* H-terminated Si(100)-(2×1), one H per surface dimer atom, reaction Mo(MeCp)(CO)2(NO) → Mo(CO)2(NO)* + MeCp* (opening one of the surface's Si-Si bonds; Mo(MeCp)(CO)2(NO) = dicarbonyl(methylcyclopentadienyl)(nitrosyl)molybdenum), 1.18 nm² supercell, gas pressure 10 Pa: transition-state theory on ωB97M-V//r2SCAN+rVV10 (remark: r2SCAN+rVV10 missed its lab check on sticking probabilities; a lower path may exist; the product can fall back, so it assumes a further step that takes 1 s; with estimated vibrations) log10 of the net rate per site in s⁻¹, ignoring competing reactions (150 °C) -35.3, log10 of the net rate per site in s⁻¹, ignoring competing reactions (250 °C) -31.3, log10 of the net rate per site in s⁻¹, ignoring competing reactions (350 °C) -28.5, log10 of the net rate per site in s⁻¹, ignoring competing reactions (450 °C) -26.5
* amorphous In-Ga oxide (In:Ga = 1:2), O atom (bonded to 2 In and 1 Ga at 1.80 to 2.15 Å), defect-free, quenched sample 1: r2SCAN with semicore states (remark: such values missed their lab check; a learned potential made the glass) quadrupole coupling C_Q of ¹⁷O 4.61 MHz
* fluorinated wurtzite ZnO(10-10), with 11.9 F per nm², reaction Zn* + 2 F* + 2 CH3OH(g) → Zn vacancy + Zn(OCH3)2(g) + 2 HF(g) at a top Zn atom (originally bonded to 4 F and 1 O), 1.34 nm² cell: r2SCAN+rVV10 (remark: this method missed its lab check on which materials etch; the surface is metastable, as it has a lower form) overall reaction energy per atom removed 3.54 eV
* amorphous InGaZnO4 (cooled at 270 K/ps), O atom (bonded to 2 In and 2 Zn; 3.86 Å from the defect) at interstitial H (charge -1; as H on metal; nearest metals In at 1.8 Å, In at 2.8 Å, Zn at 3.1 Å, Ga at 3.1 Å and Zn at 3.3 Å): LAK on r2SCAN geometries (remark: such values missed their lab check; a learned potential made the glass; usually not the lowest form at this charge) quadrupole coupling C_Q of ¹⁷O 2.79 MHz
* CH₂CHC(O)CHCC(a) → CHCHC(O)CHCC(a) + H(a) on the Rh(211) facet: rev-vdW-DF2 C-H distance in the transition state (breaking bond) 1.67 Å, magnitude of the transition state's imaginary frequency (rigid slab) 776 cm-1, net Bader charge on the adsorbate in the transition state -0.99 e, zero-point correction to the forward barrier -0.13 eV
* SF₆/NiSi(010) adsorption system, bare substrate, Pnma axes with b < a and b < c, undissociated, 0.89 molecules/nm²: r2SCAN+rVV10 (remark: not checked against measurements; the thin slab distorts; the surface is metastable, as it has a lower form; at best metastable, as a reacted form is lower in r2SCAN+rVV10) adsorption energy (negative if bound) -0.26 eV
* amorphous In-Ga-Zn oxide (In:Ga:Zn = 2:3:1), Ga atom (neighbours O at 1.81, 1.81 and 1.84 Å; nearest metal In at 3.01 Å; 1.91 Å from the defect) with the most spin in its sphere at an O vacancy (charge +1; the missing O was bonded to 2 In and 2 Ga; nearest metals Ga at 1.9 Å, In at 2.0 Å, In at 2.6 Å, Ga at 2.7 Å and Zn at 3.0 Å): HSE06 on r2SCAN geometries (remark: not checked against measurements; a learned potential made the glass; this method's Ga and In couplings were 30 to 70% too small in two measured radicals; the isotropic part lacks core polarization; this form is never the stable one in HSE06) isotropic ⁶⁹Ga hyperfine coupling 1122 MHz, principal ⁶⁹Ga hyperfine value (smallest in size) 1061 MHz, principal ⁶⁹Ga hyperfine value (middle in size) 1064 MHz, principal ⁶⁹Ga hyperfine value (largest in size) 1240 MHz
* Os (osmium) (space group P6₃/mmc), unsupported nanowire of diameter 1.16 nm with its axis along [101̄0], made, 36-atom repeat unit: RPBE on rescaled r2SCAN geometries (remark: functionals differ widely on its moments) density of states at the Fermi level 1.25 states/(eV atom)
* an isolated pair of neutral Ca and Ni atoms, lowest electronic state found, spin-unrestricted: scalar-relativistic Hartree-Fock (remark: unlike r2SCAN's) net number of unpaired spins (0.6 Å apart) 2, net number of unpaired spins (1.8 Å apart) 2, net number of unpaired spins (2 Å apart) 2
* Si₂N₂O (disilicon dinitride oxide) (space group Cmc2₁), O vacancy, charge +1, spin 1/2, about Cs symmetry, nucleus: O with 2 Si at 1.62 to 1.63 Å, 3.68 Å from the atom with the most spin, mean of 2 alike: r2SCAN on HSE06 geometries (remark: this charge is never the stable one) quadrupole coupling eQVzz/h of ¹⁷O -5.15 MHz, net spin on the atom (in its Voronoi cell) 0.003 electrons
* amorphous Si3N4, reaction Si-N + NH3 → Si-NH2 + H-N of one molecule with one Si-N bond, at one 1.74 Å bond picked as typical, with the attacked Si bonded to 4 N, and the leaving N to 3 Si at angles of 118° and 124° to the bond: r2SCAN on r2SCAN+rVV10 geometries (remark: barely checked against measurements; a learned potential made the glass; other bonds change too; probably about 0.2 eV too low, to judge by coupled cluster on molecules; the highest of 2 saddles; the attacked bond doesn't fully break; a higher saddle may lie on the way) transition-state energy (relative to the free gas and the empty glass) 3.36 eV
* AlCpI2 adsorbed on Al/Ir-terminated IrAl(110): detailed balance with unit sticking on rev-vdW-DF2 (remark: this method missed its lab check on binding energies; some starts fell apart, so it may be short-lived) log10 of the desorption rate constant in s⁻¹ (200 °C) -18.7, log10 of the desorption rate constant in s⁻¹ (300 °C) -12.0, log10 of the desorption rate constant in s⁻¹ (400 °C) -7.3
* otherwise H-covered 4H-SiC(0001) with bilayer steps, reaction N2(g) → N2* (addition to dangling bonds; one N atom bonds to each site) at an atom of a step's edge and the lower terrace's nearest (bare C and bare Si), 2.62 nm² cell: r2SCAN+rVV10 length of the new N-C bond in the product 1.61 Å, length of the new N-Si bond in the product 1.83 Å
* θ-CuAl₂(110)/N (8.2 nm⁻²)/θ-CuAl₂(110) junction with Al termination below and Al₂ termination above, listed in order from bottom to top, close-packed rows aligned in plane: DFT (r2SCAN) (remark: this method missed its lab check; an idealized interface; the parted faces rebuild; a lower structure may exist) work of separation (at the weakest cut) 1.74 J/m²
* cleavage of the Ge–H bond in the germanium cluster model GeH(GeH₃)₂–H by HF in aqueous solution, direct mechanism with no adduct intermediate, 4 additional explicit waters, etchant concentration 1 mol/L: ωB97M-V/C-PCM//B3LYP-D4 (remark: this method missed its lab check; the change with temperature is unreliable; ωB97M-V's barriers for Ge and SiGe are far above those from measured etch rates) log10 of the Eyring rate per bond in s⁻¹ (80 °C, 1 mol/L of etchant) -11.9
* clean Mo(110) surface, reaction HfCl4 → HfCl3* + Cl* at a full inhibitor layer of pyridine (bound by pyridine → C5H4N* + ½ H2; 4.6 per nm²), less one molecule per cell,, 1.54 nm² supercell, gas pressure 10 Pa: transition-state theory on r2SCAN+rVV10 (remark: not checked against measurements; an unconfirmed saddle; the inhibitors move aside, over an unknown barrier; with estimated vibrations) Arrhenius activation energy of the reaction from the adsorbed state (250 °C) 0.68 eV, log10 of the prefactor of the reaction from the adsorbed state in s⁻¹ (250 °C) 13.1, log10 of the rate constant of the reaction from the adsorbed state in s⁻¹ (250 °C) 6.5, log10 of the reverse rate constant in s⁻¹ (250 °C) 10.8, log10 of the forward rate per site in s⁻¹, ignoring the reverse reaction (250 °C) 4.1
* the gas-phase dissociative ionization e⁻ + ZnCl2(NH3) → ZnCl(NH3)⁺ + Cl + 2 e⁻: r2SCAN-D4//ωB97X-D3(BJ) (remark: not checked against measurements) thermochemical threshold energy at 0 K 10.82 eV
* a-HfO₂ with 6.7 F/nm², ligand transfer F* + HCOOH → HCOO* + HF, which hands HCOO to a top Hf atom (originally bonded to 5 F and 1 O), 1.19 nm² surface cell: r2SCAN+rVV10 (remark: one patch of a glass that a learned potential made; the surface is metastable, as it has a lower form) zero-point correction to the activation barrier (from the adsorbed state) -0.09 eV, zero-point correction to the transition-state energy (relative to the separated reactants) -0.02 eV, zero-point correction to the adsorption energy before reaction 0.08 eV, zero-point correction to the reaction energy (from the separated reactants to the separated products) -0.07 eV
* ZrB₂ (zirconium diboride) (space group P6/mmm), Al interstitial migration: optB86b-vdW on r2SCAN geometries (remark: not checked against measurements; may not be converged with the cell's size; a lower path may be missing) solution energy at the highest saddle (against bulk Al) 12.02 eV
* fragmentation of an isolated GeF₂(NH₂) molecule into GeF₂⁻ and NH₂ upon electron attachment: CCSD(T)//ωB97X-D3(BJ) (remark: not checked against measurements) thermochemical threshold energy at 0 K 0.64 eV
* AbA CaC stacking configuration of the H-MoSTe-on-WSe₂ bilayer (Te-Mo-S, Te facing WSe₂), sites labeled bottom to top, uppercase for anions and lowercase for cations, strained to the same lattice parameter: r2SCAN+rVV10 (remark: not checked against measurements) valence band maximum relative to the vacuum above (at Γ) -6.124 eV, share of the valence band maximum on layer 1 from the bottom 2 %, share of the valence band maximum on layer 2 from the bottom 98 %, conduction band minimum relative to the vacuum above (at K) -5.193 eV, share of the conduction band minimum on layer 1 from the bottom 100 %, share of the conduction band minimum on layer 2 from the bottom 0.00 %
* gaseous V(OH)4⁻, triplet, anion of: tetrahydroxovanadium: ωB97X-D3(BJ) zero-point energy 1.382 eV
* aqueous [TeO(HO2)(OH)4]⁻, octahedral, singlet, ligand bound by 1 O, protonated at O; ligand, in any protonation state: peroxide: ωB97M-V/SMD//B3LYP-D4 with no outer waters HOMO energy -10.205 eV, LUMO energy (may be a diffuse state) -0.131 eV, continuum solvation energy -333.8 kJ/mol, dipole moment (about the center of mass) 11.29 D
* dissociation of ZnHBr into ZnBr and H in the gas phase: CCSD(T)//ωB97X-D3(BJ) (remark: not checked against measurements) bond dissociation energy at 0 K 3.37 eV
* InAs (space group F-43m) doped with Cd to 1.1×10²¹ cm⁻³ (6.25% substitution of In), neutral dopants in a periodic supercell, undoped r2SCAN+rVV10 lattice parameters: DFT (r2SCAN) (remark: the same calculation in HSE06 missed its lab check) change from spin-orbit coupling in the optical effective mass (undoped host with as many holes in rigid bands) 20 %
* dissociative (e,2e) ionization of gas-phase AsH(SiH₃) to SiH₃⁺ and neutral AsH: B2GP-PLYP-D3(BJ)//ωB97X-D3(BJ) (remark: not checked against measurements) thermochemical threshold energy at 0 K 10.58 eV
* SiO₂ (amorphous, 4.1 surface OH per nm²), C atom (in a molecule with no bond to the surface; bonded to 3 H and C; 3.2 Å above the adsorbate-free surface's top heavy atom; one of 2 alike) of intact adsorbed GaEt3, adsorbate coverage of 0.69 per nm²: PBEsol ΔSCF on r2SCAN+rVV10 geometries (remark: its lab check passed, but had no case like this; one small patch, and a learned potential made the glass; the surface is metastable, as it has a lower form) core-level C 1s binding energy (from the vacuum level of the adsorbate-free surface, calibrated to one measured line) 289.27 eV
* transfer of the CH₃C(CH)C(CH₂)CH₃ ligand from adsorbed Ru(CH₃C(CH)C(CH₂)CH₃) to the Ru(101̄1) surface, giving Ru* and CH₃C(CH)C(CH₂)CH₃*: harmonic transition-state theory on rev-vdW-DF2 (remark: this method missed its lab check on barriers) log10 of the forward rate constant in s⁻¹ (200 °C) 8.9, log10 of the forward rate constant in s⁻¹ (300 °C) 9.5, log10 of the forward rate constant in s⁻¹ (400 °C) 9.9, log10 of the backward rate constant in s⁻¹ (300 °C, per site at unit coverages) 6.8
* interstitial B in amorphous W₂N, relaxed from the largest voids, site-averaged: PBEsol on r2SCAN geometries (remark: the same calculation in r2SCAN missed its lab check; a learned potential made the glass; the glass settled further at some sites; other atoms move most in some hops; some hops don't start from their lowest state; a lower path may be missing; single hops understate the barrier to diffusion) barrier of the easiest single hop 1.07 eV, solution energy at the easiest hop's saddle (against bulk B) 1.19 eV
* [As(C₃H₃O₄)(OH)₂] dissolved in water, trigonal pyramidal, singlet, ligand bound by 1 carboxyl O, protonated at carboxyl O; ligand, in any protonation state: malonate: B3LYP-D4/C-PCM with no outer waters O-H bond length of the most positive H 0.974 Å, zero-point energy 242.8 kJ/mol, coordination number of As 3
* clean 2×1-reconstructed Si(001) surface with one Ga impurity just beneath the reaction site, reaction AsH3(g) → AsH2* + H* (dissociative adsorption) at the two atoms of one dimer (bare Si and bare Si), 2.36 nm² surface cell: rev-vdW-DF2//r2SCAN+rVV10 (remark: r2SCAN+rVV10 missed its lab check on barriers; the adsorbed state is at another site) activation barrier (from the adsorbed state) 0.58 eV
* bilayer MoSSe with the Se–Se interface (S–Mo–Se/Se–Mo–S) and AbA BcB stacking, stacking listed bottom to top, anions in uppercase: HSE06 on r2SCAN+rVV10 geometries (remark: not checked against measurements) splitting of the top two valence bands at K 41 meV, mean electrostatic potential at the upper layer's atoms minus the lower's -33.1 mV